Q: What does HSE12s give for tetragonal ZnIr2Zr in P4/mmm, No. 123 ((110)-plane biaxial strain: +1.5%) (remark: without LO-TO splitting)?
A: The highest phonon wavenumber at q = 0 (without LO–TO splitting) is 221 cm-1.

Q: What does LAK give for tetragonal Al2In2PAs3 in P-4m2, No. 115?
A: The E_form is -0.51 eV/atom.

Task: estimate the HSE result for tetragonal TiScO in P4/nmm, No. 129.
Answer: volume 13.2 Å3/atom

Q: What does HSE give for tetragonal In2Pb2O5 in P4/mmm, No. 123 (lattice parameters set to Ba2In2O5 values)?
A: The calculated lowest direct band-gap energy E_dir is 1.964 eV.